formula  space group  system  functional  remark  result
orthorhombic PtSbSe  Pmn2_1, orthorhombic  (110) slab, thickness t = 9.6 Å  DFT-r2SCAN  -  N(E) within ~0.2 eV of EF 0.384 states/eV per atom
tetragonal MgPd5Zn2  I4/mmm, tetragonal  (100) slab, thickness t = 4.1 Å  DFT-r2SCAN  -  N(E) within ~0.2 eV of EF 0.184 states/eV per atom
Ni4Zn3Ge  I4/mmm  (100) surface, 3.8 Å film  DFT-HSE06  doubtful  N(E) within ~0.2 eV of EF 0.373 states/eV per atom
tetragonal V3W2Al  P4/mmm, tetragonal  -  OFR2  -  N(E) within ~0.2 eV of EF 0.749 states/eV per atom
monoclinic Pd2Au3CuSn6  C2/m, monoclinic  (110) slab, thickness t = 4.1 Å  vdW-DF-C09  -  N(E) within ~0.2 eV of EF 0.519 states/eV per atom
Ba4SnP  P4/mmm  (101) surface, 18.2 Å film  DFT-PBEsol  -  N(E) within ~0.2 eV of EF 0.685 states/eV per atom
LuSn2  -  (001) film, about 8 Å thick, with Sc for the outermost Lu  r²SCAN+SOC  -  N(E) within ~0.2 eV of EF 0.499 states/eV per atom
VCoSi  P63mc  -  DFT-r2SCAN  -  N(E) within ~0.2 eV of EF 0.272 states/eV per atom
hexagonal CaPtAs  P-6m2, hexagonal  (11-20) slab, thickness t = 4.2 Å  DFT-PBEsol  -  N(E) within ~0.2 eV of EF 0.672 states/eV per atom
YScPd2  -  film with its surfaces parallel to the (110) planes, roughly 7 Å in thickness, outermost Pd sites occupied by Ni  MS-B86bl  -  N(E) within ~0.2 eV of EF 0.634 states/eV per atom
tetragonal Rh5Ni4  I4/mmm, tetragonal  (101) slab, thickness t = 13.2 Å  DFT-r2SCAN  -  N(E) within ~0.2 eV of EF 1.185 states/eV per atom; spin polarization ratio near the Fermi energy -29.85 %; max. atomic spin moment ms 1.060 μ_B
cubic LaYAgCu  F-43m, cubic  -  MS-PBEl  -  N(E) within ~0.2 eV of EF 0.706 states/eV per atom; Fermi velocity averaged over the Fermi surface 4.189 10⁵ m/s
orthorhombic YPd2Ga  Pnma, orthorhombic  (110) slab, thickness t = 7.6 Å  DFT-HSE06  -  N(E) within ~0.2 eV of EF 0.376 states/eV per atom
rhombohedral Fe3Ni  R-3m, rhombohedral  (0001) slab, thickness t = 5.7 Å  DFT-PBEsol  -  N(E) within ~0.2 eV of EF 1.011 states/eV per atom; spin polarization ratio near the Fermi energy -52.15 %; max. atomic spin moment ms 2.936 μ_B
tetragonal V4W5  I4/mmm, tetragonal  (110) slab, thickness t = 13.0 Å  DFT-HSE06  -  N(E) within ~0.2 eV of EF 0.656 states/eV per atom
ScAgAs2  P4/nmm  (100) surface, 9.6 Å film  HSEsol  -  N(E) within ~0.2 eV of EF 0.197 states/eV per atom